crystal	symmetry	system	method	result
AgSc4Zn	#123	(110)-oriented surface, 9.2 Å film	r2SCAN+rVV10	density of states within about 0.2 eV of the Fermi energy 1.239 states/eV per atom
Sb8Te3	R-3m	Nb substituting for Sb (site 2 of 4), 4.17% Nb	DFT-LDA	density of states within about 0.4 eV of the Fermi energy 0.332 states/eV per atom